DFT results

Formula, Space group, System, Functional, Remark, Result
the gas-phase dissociative ionization e⁻ + GeO2 → GeO⁺ + O + 2 e⁻, -, -, B2GP-PLYP-D3(BJ)//ωB97X-D3(BJ), not checked against measurements, thermochemical threshold at 0 K 13.95 eV
bare C54-TiSi2(001), -, "reaction [C4H9S]* + Ru(tmm)(CO)3 → [C4H9S]Ru(tmm)(CO)2* + CO (Ru(tmm)(CO)3 = tricarbonyl(trimethylenemethane)ruthenium) at a full inhibitor layer of butanethiol (bound by BuSH → C4H9S* + H*; 5.1 per nm²), less one molecule per cell,, 1.57 nm² cell", rev-vdW-DF2//r²SCAN+rVV10, not checked against measurements; a higher saddle may lie on the way; an unconfirmed saddle; the slab has a lower form, energy of the transition state with respect to the separated reactants 1.54 eV; activation barrier from the adsorbed state 1.89 eV
intermediate in the aqueous cleavage of the In-As bond of In(OH)2(H2O)-AsH2 (a cluster model of InAs) by acid hydrolysis with H3O⁺, -, "3 further explicit waters, etchant at 1 mol/L, hydrolysis; at this point: with the bond whole and no new group other than water on the metal", B3LYP-D4/C-PCM, -, interatomic distance r(In-As) for the bond to the departing group 2.645 angstrom
FeB-type TiSi, Pnma, "r2SCAN structure, axes b < c < a", PBEsol + Boltzmann transport with a constant mean free path, the same calculation in r2SCAN missed its lab check; a component's sign depends on the scattering that is assumed, "ordinary low-field Hall coefficient RH for B ∥ a at 295 K (negative for electrons) -7.78 ×10⁻¹⁰ m³/C; weak-field ordinary Hall coefficient at 295 K with the magnetic field along the b axis -19.9 ×10⁻¹⁰ m³/C; initial slope dρ_H/dB of the ordinary Hall resistivity at 295 K for B ∥ c (negative if electron-like) 1.50 ×10⁻¹⁰ m³/C; 295 K ordinary Hall coeff. (low field, avg. over directions, − for electrons, + for holes) -8.74 ×10⁻¹⁰ m³/C"
polar Pca2₁ ZrO2 with cation-site fractions of 6.25% Y and 6.25% Ta, -, "ε_biax = -2%, (001) film, one Zr28Y2Ta2O64 SQS, monodomain, axes: 1 long, 3 along P (P = 0 in fluorite)", r2SCAN, not checked against measurements, stiffness tensor element c44 88 GPa; stiffness tensor element c55 94 GPa; stiffness tensor element c66 139 GPa
CoAl, Pm-3m, "C bound to the Co vacancy, C coordinated by 1 Co and 4 Al, vacancy formation energy included, C from CH4 releasing H2, removed Co referenced to elemental Co", r²SCAN+rVV10 on rescaled r²SCAN geometries, "not checked against measurements; run without spin, though r2SCAN would give the crystal moments", E_sol (no ZPE) 5.66 eV; energy of dissolution (r2SCAN ZPVE included) 5.08 eV
"missing O atom with N added, near the boundary of amorphous SiO2 on amorphous InGaZnO4 (model 2)", -, at a depth of 0.4 Å in amorphous SiO2 from interface 1, HSE06, one site in one model, "net spin magnetic moment in charge state -1 0.00 μ_B; d(N–Si), shortest bond of the N atom, q = -1 1.671 angstrom; IAO charge of the N atom, charge state -1 -1.10 e"
F_O defect in a-In-Ga-Zn-O with a cation ratio of In:Ga:Zn = 1:3:6, -, "O site with d(O–Ga) = 1.83 Å and d(O–Zn) = 1.94, 1.94, 2.40 Å in the defect-free cell", HSE06 (relaxed in HSE06), a learned potential made the glass; not checked against measurements; one site in one model, charge-state transition level (+1/−1) under the CBM -0.61 eV
reaction MoCp(CO)(NO)* → Mo(CO)(NO)* + (Cp)* on Mo(110), -, -, r²SCAN+rVV10//rev-vdW-DF2, this method puts whole depositions too far uphill, reaction energy at infinite separation of the adsorbed species 0.31 eV
isolated neutral Mg–Zn atom pair, -, "state: lowest found, energy reference: free atoms", scalar-relativistic PBE0, not checked against measurements, interaction energy ΔE_int at 1.8 Å 4.237 eV; interaction energy ΔE_int at 2 Å 2.290 eV; interaction energy ΔE_int at 2.2 Å 1.187 eV; interaction energy ΔE_int at 2.4 Å 0.571 eV; interaction energy ΔE_int at 2.6 Å 0.235 eV; interaction energy ΔE_int at 2.8 Å 0.059 eV
amorphous Si3N4 surface with 4.3 NH2 nm⁻² and 4.3 NH nm⁻², -, "reaction HfI4 → HfI3* + I*, 1.16 nm² supercell", rev-vdW-DF2//r²SCAN+rVV10, not checked against measurements; its edge-sharing tetrahedra may be unusually reactive; one patch of a glass that a learned potential made; the slab has a lower form, energy change of reaction from isolated reactants to adsorbed products -1.94 eV
reaction Ru(dmbd)* → Ru(CH3C(CH2)C(CH2)CH2)* + H* on Al-terminated RuAl(100), -, "dmbd: 2,3-dimethylbutadiene", harmonic transition-state theory on r²SCAN+rVV10//rev-vdW-DF2, "the same calculation in rev-vdW-DF2 missed its lab check on barriers; the barrier may be too low, as DFT didn't follow the whole path", "log10 of the rate constant of the forward reaction in s⁻¹ at 200 °C 4.4; log10 of the rate constant of the forward reaction in s⁻¹ at 300 °C 5.8; log10 of the rate constant of the forward reaction in s⁻¹ at 400 °C 6.9; log10(k_rev/s⁻¹) at 300 °C, per site at unit coverages 12.0"
"initially bare TiN(100), then modified (N replaced by 3 Cl: 2.8 per nm²)", -, "recoil ejection of Cl from the surface, Cl recoil perpendicular to and away from the surface, outermost site, 2 Cl–Ti surface bonds, cell area 0.71 nm², 0 K", r²SCAN molecular dynamics, not checked against measurements, estimated asymptotic outward kinetic energy of Cl for an initial recoil energy of 7.208 eV 0.60 eV
atomic Cl surface species on the Al-terminated (110) face of Al3Ta, -, -, rev-vdW-DF2, -, nearest surface Al distance from adsorbate Cl 2.41 angstrom
PbZrO3, Pbam, gold substituting for zirconium, r2SCAN, -, Bader charge of the Au atom in charge state +1 1.72 e; Bader charge of the Au atom in charge state -1 1.21 e; Bader charge of the Au atom in charge state -3 0.43 e
F segregated at the Σ7 (321)[-111] symmetric tilt grain boundary in fcc Rh, -, "on the most open Rh site of the GB, 1 solute/0.81 nm²", r2SCAN, this method missed its lab check, "solute segregation energy, referenced to a substitutional site in bulk Rh (negative values favour segregation) -1.40 eV"
a-Ta2O5 with an OH site density of 4.7 sites/nm², -, "reaction O-H* + MoOCl4 → O-MoOCl3* + HCl, 1.27 nm² supercell", HSE06-D3(BJ)//r²SCAN+rVV10, "r2SCAN+rVV10 missed its lab check on barriers; a lower path may exist; a proton moves first, over the path's highest saddle; includes a surface proton's move; one patch of a glass that a learned potential made; other bonds change too; the slab has a lower form", activation barrier from the adsorbed state 0.25 eV
cleavage of the MoF3–S bond in gas-phase MoSF3, -, -, B2GP-PLYP-D3(BJ)//ωB97X-D3(BJ), not checked against measurements, BDE(0 K) 4.03 eV
the gas-phase protolysis Pt(acac)2 + HCl → Pt(acac)Cl + Hacac, -, "Hacac: acetylacetone (enol), acac: acetylacetonate", ωB97X-D3(BJ), -, activation entropy at 298 K and 1 bar relative to the separated reactants on the singlet surface -132.6 J/(mol K); ZPE contribution to ΔH‡ relative to the separated reactants on the singlet surface -0.1 kJ/mol
wurtzite GaN, -, ruthenium substituting for gallium, DD-RSH-CAM, less sure for a partly filled d or f shell; a lower state may be missing, charge-state transition level (+2/+1) referenced to the VBM 0.75 eV; charge-state transition level (+2/+1) under the CBM 2.88 eV
elementary step SiClN(CH3)2* → SiN(CH3)2* + Cl* on the Ni-terminated (100) surface of δ-Ni2Si (axes b < a < c), -, -, RPBE//rev-vdW-DF2, -, activation energy from the adsorbed reactant 0.25 eV
clean (001) surface of silicon with 2×1 periodicity, -, "reaction Ge2H6(g) → Ge2H5* + H* (dissociative adsorption) at neighbouring atoms of two dimers in one row (bare Ge and bare Ge), 2.36 nm² surface cell", transition-state theory on r²SCAN+rVV10, this method missed its lab check on barriers, "log₁₀ of the first-order rate constant for reaction from the adsorbed state, in s⁻¹, at 800 °C 10.5; log₁₀ of the first-order rate constant for reaction from the adsorbed state, in s⁻¹, at 1000 °C 10.7"
F⁻ + TiH2F dissociation channel of isolated TiH2F2⁻, -, -, ωB97M-V//ωB97X-D3(BJ), not checked against measurements; an electronic state is unsure, dissociation energy at 0 K 4.48 eV
the gas-phase dissociative electron attachment e⁻ + nacnac → CH3NC(CH3)CHCCH3⁻ + NMe, -, "parent molecule: the neutral radical of the N,N'-dimethyl-2,4-pentanediiminato ligand", PBE0-D3(BJ)//ωB97X-D3(BJ), not checked against measurements, thermochemical threshold at 0 K 3.01 eV
a single Cu adatom on Cu(111) with a quarter monolayer of Cl, -, -, r²SCAN+rVV10, this method missed its lab check on metal adatoms; the added element's arrangement is assumed, adsorption energy referenced to the isolated gas-phase atom (negative if bound) -3.636 eV
a-Al2O3 with an OH site density of 7.2 sites/nm², -, "reaction O-[C5H15N2Si]* + MoO2Cl2 → O-MoOCl2(O[C5H15N2Si])* at a full inhibitor layer of tris(dimethylamino)(methyl)silane (bound by SiMe(NMe2)3 + H* → SiC5H15N2* + C2H7N; 1.8 per nm²), 1.11 nm² supercell, gas pressure 10 Pa", transition-state theory on optB88-vdW//r²SCAN+rVV10, "not checked against measurements; one patch of a glass that a learned potential made; other bonds change too; the product can fall back, so it assumes a further step that takes 1 s; the slab has a lower form; with estimated vibrations", "log10 of the net rate per site in s⁻¹ at 250 °C, ignoring competing reactions -6.8; log10 of the net rate per site in s⁻¹ at 400 °C, ignoring competing reactions -8.4; log10 of the net rate per site in s⁻¹ at 550 °C, ignoring competing reactions -9.5"
gas-phase ligand-exchange reaction MoO2Br2 + SiH(CH3)3 → MoH(O)2Br + SiBr(CH3)3, -, -, ωB97M-V//ωB97X-D3(BJ), not checked against measurements, ΔH‡(298 K) relative to separated reactants on the singlet surface 76.5 kJ/mol
one Cr atom on free-standing monolayer h-BN with a divacancy, -, at the transition state for passing through, r²SCAN+rVV10, -, distortion energy of the sheet 0.96 eV
W, Im-3m, "[100] tensile test at a constant confining pressure of 8 GPa, other stresses relaxed, stress and strain measured from the hydrostatically compressed state", r2SCAN, -, [010] lateral strain at a longitudinal tensile strain of 1% -0.3 %; [010] lateral strain at a longitudinal tensile strain of 2.5% -0.7 %; [010] lateral strain at a longitudinal tensile strain of 5% -1.4 %; [010] lateral strain at a longitudinal tensile strain of 7.5% -2.1 %; [010] lateral strain at a longitudinal tensile strain of 10% -2.8 %; [010] lateral strain at a longitudinal tensile strain of 12.5% -3.7 %
the gas-phase dissociation CF2Br → CF2 + Br, -, -, r²SCAN-D4//ωB97X-D3(BJ), not checked against measurements, BDE(0 K) 1.83 eV
HNEtMe adsorbed on α-cristobalite SiO2(101) with 4.9 single silanols per nm², -, "coverage 0.61 per nm², reacted: C3H10N (with H from the surface, unbound)", HSE06-D3//r²SCAN+rVV10, the same calculation in r2SCAN+rVV10 missed its lab check; other products may be lower, "ΔE_ads, reactive, from the gas phase (exothermic < 0) -0.96 eV"
"cation–anion codoped Pca2₁ HfO2 (Sc on 6.25% of cation sites, F on 3.12% of anion sites)", -, "no applied stress, one SQS realization with cell contents Hf30Sc2O62F2", r²SCAN+rVV10, not checked against measurements, ε∞ (mean) 4.66